DFT results

| formula | symmetry | case | functional | result |
|---|---|---|---|---|
| Zr<sub>2</sub>AuAg(100) | I4/mmm, No. 139 | 6.3 Å thick film | DFT-r2SCAN | average nearest-neighbor distance 2.931 Å; extent of the slab's atomic coordinates along the surface normal 4.254 Å; minimum nearest-neighbour distance 2.907 Å |
| CoNi<sub>4</sub>Cu<sub>3</sub> | P2/m, No. 10 | point defect V<sub>Ni</sub><sup>×</sup> (next to 8 Cu and 4 Ni), 32-atom simulation cell | DFT-PBEsol | average outward relaxation of the first-neighbor shell around the defect -0.018 Å; largest displacement of a host atom 0.039 Å |